Computed values

formula, symmetry, case, theory, remark, result
dissociation of adsorbed AlH3(N(CH3)3) into adsorbed AlH3 and adsorbed N(CH3)3 on Ru(0001) with 9.8 O nm⁻² preadsorbed, -, surface cell area 1.02 nm², harmonic transition-state theory on RPBE//rev-vdW-DF2, "it may split as it lands; the barrier may be too high, as the path starts above the reactants' lowest state; may be too fast, as any rise to the separated fragments isn't counted", log10(kf/s⁻¹) at 200 °C -3.7; log10(kf/s⁻¹) at 300 °C -0.7; log10(kf/s⁻¹) at 400 °C 1.4
monoclinic HfO2(001) sandwiched between Ti3AlC(001) electrodes, -, "Si on Ti's site (in the electrode's outer plane; nearest its centre are Si at 0.0 Å, C at 2.0 Å and Ti at 2.7 Å) in a stack", PBEsol on r²SCAN geometries, atoms' shifts narrowly missed their lab check; one small model of the interface; atoms move off their sites; the stack's own moments are left out, defect-induced initial-state Ti 2p CLS of a single atom at 3.8 Å from the centre of the defect -0.06 eV; defect-induced initial-state Ti 2p CLS of a single atom at 3.9 Å from the centre of the defect -0.02 eV; defect-induced initial-state O 1s CLS of a single atom at 4.0 Å from the centre of the defect 0.04 eV
clean InP(110) surface with an adsorbed In_2 cluster, -, "lowest-energy isomer identified, without surface reaction", DFT-PBEsol, the same calculation in r2SCAN+rVV10 missed its lab check; the flat form isn't level, "−E_form per atom of the adsorbed cluster, relative to isolated adatoms (positive = stable) 0.15 eV; energy required to detach a single atom from the cluster onto the bare surface as an isolated adatom 0.31 eV; binding energy per atom relative to free atoms (positive = bound) 2.28 eV"
hydroxylated (0001) surface of α-Al2O3 with a bridging OH density of 15.3 nm⁻², -, "C atom (in a molecule with no bond to the surface; bonded to H, 2 C and Pt; one of 4 alike) of intact adsorbed Pt(MeCp)Me3, 0.73 nm⁻² coverage", r²SCAN ΔSCF on r²SCAN+rVV10 geometries, "its lab check passed, but had no case like this", "EB(C 1s) (adsorbate-free surface E_vac = 0, calibrated to one experimental line) 289.29 eV"
ZrHfO4, Pc, "(v_O–Ga_Hf) defect complex, polar orthorhombic phase, Hf and Zr in alternate (001) planes, charge -2, spin 1/2, on the O site with 2 Hf and 1 Zr at a mean 2.11 Å, about C1 symmetry, nucleus: Zr with 7 O at 2.04 to 2.25 Å, 3.52 Å from the atom with the most spin", r²SCAN on HSE06 geometries, not checked against measurements, ⁹¹Zr nuclear quadrupole coupling constant (NQCC) -19.7 MHz
gas-phase dissociation SbCl2(NEtMe)⁺ → SbCl2⁺ + NEtMe, -, -, ωB97M-V//ωB97X-D3(BJ), not checked against measurements; the ion is at best metastable, fragmentation energy at 0 K 2.66 eV
zinc-blende ZnS, F-43m, "v_Zn, net spin moment: 0 μB for charge 0, 1 μB for charge -1", HISS, "one charge is never the lowest (negative U); one vibration describes it poorly; such barriers missed their lab check, and real ones can be far lower", "classical electron-capture energy barrier from the crossing of the configuration-coordinate curves, initial charge 0 0.00 eV"
Ti2CN, I4_1/amd, "vacancy-mediated cadmium diffusion, ordered alloy, substitutional on the Ti site, paired with a Ti vacancy", DFT-r2SCAN, this method missed its lab check; diffusion in real samples may be far faster, "activation energy of diffusion with equilibrium vacancies, referenced to bulk Ti 9.82 eV"
MgZn3Se4, P-43m, "As on Zn's site, an ordered alloy", DFT-HSE06, -, "shortest As–Zn bond length, q = -1 2.52 Å; As off-site displacement, q = -1 0.84 Å"
Mo-substitutional Bi in freestanding ML 2H-MoTe2, -, -, r²SCAN+rVV10, such values missed their lab check, (1+/0) CTL above the VBM 0.06 eV; (1+/0) CTL below the CBM 1.11 eV; ε(+1/0) vs. vacuum -5.01 eV; (0/1-) CTL above the VBM 0.68 eV; (0/1-) CTL below the CBM 0.50 eV; ε(0/-1) vs. vacuum -4.40 eV
clean m-HfO2(001), -, "O atom (in C4H10AlO; bonded to C and Al, and to Hf of the surface) of reacted AlMe2(OiPr) (split into C4H10AlO (on Hf and O) and CH3 (on Hf)), 0.95 nm⁻² coverage", HSE06 ΔSCF on r²SCAN+rVV10 geometries, "not checked against measurements; the surface is metastable, as it has a lower form; other products may be lower", O 1s binding energy shift relative to O bonded to C and Al in gas-phase AlMe2(OiPr) 0.67 eV
wurtzite GaN, P6_3mc, "(Be_i–Fe_Ga) defect complex, charge +2, spin 5/2, about Cs symmetry, nucleus: N with 3 Ga at 1.94 to 1.96 Å and 1 Fe at 1.96 Å, 1.96 Å from the atom with the most spin", r²SCAN on HSE06 geometries, in a test radical the isotropic part was over 25% off the all-electron value, isotropic part of the nitrogen-14 hyperfine tensor 6.64 MHz; axial part b of the ¹⁴N hyperfine interaction (A∥ = a_iso + 2b) 1.00 MHz
amorphous TaC with one Ta atom replaced by La, -, mean of the per-site values, RPBE on r²SCAN geometries, not checked against measurements; a learned potential made the glass; sites were chosen for an easy hop of the host's atom, E_bind to an adjacent Ta vacancy (> 0 for attraction) 1.82 eV
B-Nb2O5, C2/c, In on Nb's site, DFT-HSE06, -, "In off-site displacement, q = 0 0.11 Å"
non-crystalline Ga2O3, -, "one Ar atom, guest stationary in the most stable position of one cell, its centre 2.26 Å from the nearest atom of the empty glass, nearest guest–host pair Ar–O at 2.68 Å", r²SCAN+rVV10, a learned potential made the glass; bonds of the glass change, harmonic wavenumber ν̃ of the highest-frequency guest mode in a rigid glass matrix 220 cm^-1; 2nd highest harmonic frequency of the guest (host atoms fixed) 170 cm^-1; 3rd highest harmonic vibrational wavenumber of the guest in the rigid glass 140 cm^-1
amorphous In-Ga mixed oxide with a molar In-to-Ga ratio of 3:1, -, "In atom (neighbours O at 2.10, 2.10, 2.21, 2.27 and 2.50 Å; H at 1.84 Å; nearest metal Ga at 3.10 Å; 1.84 Å from the defect) at interstitial H (charge -1; as H on metal; nearest metals In at 1.8 Å, In at 2.3 Å, Ga at 2.4 Å, Ga at 2.6 Å and Ga at 2.9 Å)", r²SCAN ΔSCF, "not checked against measurements; a learned potential made the glass; it may ionize in a larger cell; usually not the lowest form at this charge; without the cell's charged background, about 0.2 eV higher per unit of positive charge", In 3d core-level shift (CLS) from the mean In binding energy in the pristine film -0.61 eV
"thermal ALD of TiSi on Si-terminated TiSi(210) (axes b < c < a) from Ti(C6H6)2, then Si3H8", -, "doses: 10 Pa for 2 s then 100 Pa for 10 s, with 5 s purges", a mean-field microkinetic model on RPBE//rev-vdW-DF2 (worse than guessing on published processes), "this model missed its lab check; the model has no sink for the precursor's carbon, so any that stays limits growth; no growth of TiSi; that may be false, as this functional puts deposition too far uphill", net Si gain per ALD cycle at a substrate temperature of 100 °C 0.00 atoms/nm²; net Ti gain per ALD cycle at a substrate temperature of 100 °C 0.00 atoms/nm²; net Si gain per ALD cycle at a substrate temperature of 200 °C 0.00 atoms/nm²; net Ti gain per ALD cycle at a substrate temperature of 200 °C 0.00 atoms/nm²; net Si gain per ALD cycle at a substrate temperature of 300 °C 0.00 atoms/nm²; net Ti gain per ALD cycle at a substrate temperature of 300 °C 0.00 atoms/nm²
SiCl3OH(ads) → SiCl3(ads) + OH(ads) on Mo/Si-terminated t-MoSi2(110), -, -, harmonic transition-state theory on RPBE//rev-vdW-DF2, -, "log10(kf/s⁻¹) at 200 °C 3.8; log10(kf/s⁻¹) at 300 °C 5.3; log10(kf/s⁻¹) at 400 °C 6.3; 300 °C reverse rate constant per site at unit coverages, log10(k/s⁻¹) 7.2; log10 of the reaction probability per gas-surface collision at 300 °C -9.6"
bare Rh(111) substrate, -, "ordered monolayer of the phosphonic acid C6H6F9O3P (R-PO(OH)2 → RPO3H* + ½ H2, R = 1H,1H,2H,2H-perfluorohexyl), coverage 3.22 molecules nm⁻², 2 per surface cell", rev-vdW-DF2, this kind of calculation missed its lab check; such changes were mostly too negative, work function difference (coated minus uncoated) 0.00 eV
Zn_Si near the a-SiO2/a-InGaZnO4 interface (model 2), -, "at a depth of 1.9 Å in amorphous SiO2 from interface 2, 4-fold coordinated by O", HISS, one site in one model; includes a wider rearrangement of the stack; involves a charge at which the stack's own anions bond to each other; not converged with the cell's size; the same calculation in HSE06 missed its lab check, "ε(0/-2) − E_VBM, a-InGaZnO4 2.20 eV"
otherwise H-passivated Ge(110) surface, -, "reaction AlCl3(g) → AlCl2* + Cl* (dissociative adsorption) at two bonded surface atoms (bare Ge and bare Ge), 1.36 nm² surface cell", rev-vdW-DF2//r²SCAN+rVV10, not checked against measurements, adsorption energy before reaction (negative if bound) -1.26 eV; energy of the product relative to the separated reactants -1.02 eV
a Si vacancy near the interface of Al2O3 on Si(001), -, "0.2 Å into the Si from interface 1, the upper (001) face of Si against Al2O3, at a site bonded to 2 O + 2 Si, Fermi level at the VBM of Si, against Si", DFT-HSE06, one site in one model; includes a wider rearrangement of the stack; not converged with the cell's size; not checked against measurements, "formation energy, charge state -1 2.70 eV"
gaseous SbCl3(thf)⁻, -, "doublet, in loosely held pieces, anion of: trichloro(tetrahydrofuran)antimony", ωB97X-D3(BJ), -, minimum internuclear distance r_min(Sb–Cl) 2.368 Å; r(Sb-O) 4.714 Å
rutile TiO2, P42/mnm, "Pd on Ti's site, charge +2, spin 1, about Cs symmetry, nucleus: O with 3 Ti at 1.93 to 2.10 Å, 2.69 Å from the atom with the most spin", DD-PBE0 on HSE06 geometries, "a lower, rearranged state exists", "a_iso(¹⁷O) -5.74 MHz; axial component of the ¹⁷O hyperfine tensor, (A∥ − A_iso)/2 3.76 MHz; quadrupolar coupling constant χ of oxygen-17 -1.73 MHz; local spin population from Voronoi analysis 0.085 electrons"
P3̅m1 HfS2 with Nb at 3.1×10²⁰ cm⁻³ on 2.08% of Hf sites, -, "bulk layered crystal, periodic array of neutral dopants, at the undoped r2SCAN+rVV10 lattice, site symmetry 2/m, no spin-orbit coupling", r²SCAN on r²SCAN+rVV10 geometries, "not checked against measurements; another form is close in energy, and other methods may prefer it", host-core-aligned shift of the valence band maximum (VBM) with doping -0.003 eV; Bloch character retained by the valence band edge 100 %; niobium character of the valence band edge 0.0 %; minority-spin VBM minus majority-spin VBM 0.002 eV; doping-induced conduction band edge shift (aligned at the host cores) -0.013 eV; remaining spectral weight at the bottom of the conduction band 69 %
SiH2Cl adsorbed on Si-terminated Mo3Si(110) precovered with 8.9 Cl per nm², -, 1.35 nm² cell, rev-vdW-DF2, -, nearest-neighbour distance from adsorbate Si to surface Si 2.42 Å; longest silicon-hydrogen bond length in the adsorbate 1.49 Å; internal Si-Cl bond length of the adsorbate 2.10 Å
Sb cluster with 6 atoms on Pt(111), -, "lowest-energy isomer identified, without surface reaction", r²SCAN+rVV10, "this method missed its lab check; a larger cell may hold a lower, longer shape; the program warned about an electronic state", "−E_form per atom of the adsorbed cluster, relative to isolated adatoms (positive = stable) -0.55 eV; energy required to detach a single atom from the cluster onto the bare surface as an isolated adatom -0.89 eV; binding energy per atom relative to free atoms (positive = bound) 4.49 eV; binding energy relative to separate adsorbed clusters of 4 and 2 atoms (positive if bound) -1.06 eV; binding energy relative to separate adsorbed clusters of 3 and 3 atoms (positive if bound) -1.32 eV"
interstitial H near the interface of amorphous La2O3 on amorphous SiO2, -, "4.0 Å into the amorphous La2O3 from interface 1, bonded to 1 O at charge +2, bonded to 2 La at charge -1", DFT-HSE06, one site in one model; its depth differs with its charge; this method missed its lab check, "17O isotropic hyperfine interaction at the main spin-bearing atom, charge state +2 -75.3 MHz"
amorphous Ga-Zn mixed oxide with a molar Ga-to-Zn ratio of 1:5, -, "Ga atom (bonded to 4 O; 2.53 Å from the defect) at interstitial H (charge +1; as a hydroxyl; nearest metals Zn at 2.5 Å, Ga at 2.5 Å, Zn at 2.5 Å, Zn at 2.6 Å and Zn at 2.7 Å)", HSE06 on r²SCAN geometries, such values missed their lab check; a learned potential made the glass, C_Q (e²qQ/h) of ⁷¹Ga 27.8 MHz
amorphous In-Ga-Zn oxide (In:Ga:Zn = 2:1:2), -, metal with a share of the trapped electrons at an O vacancy holding one H (charge -1; with two electrons trapped on metals), DFT-r2SCAN, "such values missed their lab check, which had only other elements; a learned potential made the glass; most sites may ionize in a larger cell; some sites aren't minima in HSE06; some sites include a lasting rearrangement of the glass; most sites are probably less stable than at charge +1", "mean ¹¹⁵In abs(C_Q), 3 sites bonded to 4 O and 1 H 228 MHz; mean absolute nuclear quadrupole coupling constant C_Q of indium-115 across the 5 sites with 5 bonded oxygen neighbours 244 MHz"
monoclinic ZrO2(-111) ALD starting surface with 4.5 bridging hydroxyls (OH) per nm², -, "reaction O-H* + AlMe2Cl → O-AlMeCl* + CH4 (first ligand exchange), 1.33 nm² surface cell", transition-state theory on r²SCAN+rVV10, this method missed its lab check on barriers; a lower path may exist, log10 k_ads→TS (k in s⁻¹) at 100 °C 4.2; log10 k_ads→TS (k in s⁻¹) at 200 °C 5.9; log10 k_ads→TS (k in s⁻¹) at 300 °C 7.0; log10 k_ads→TS (k in s⁻¹) at 400 °C 7.8
amorphous 1:4:1 indium-gallium-zinc oxide, -, "Ga atom (bonded to 5 O; 2.90 Å from the defect) at an O vacancy holding one H (charge -1; as H on metal; the missing O was bonded to 2 Ga and 1 Zn; nearest metals Zn at 1.6 Å, Ga at 1.7 Å, Ga at 1.9 Å, Ga at 3.2 Å and Ga at 3.2 Å)", LAK on r²SCAN geometries, "such values missed their lab check; a learned potential made the glass; metals trap two of the electrons, and in HSE06 such forms are almost never as stable as charge +1", C_Q (e²qQ/h) of ⁷¹Ga 13.5 MHz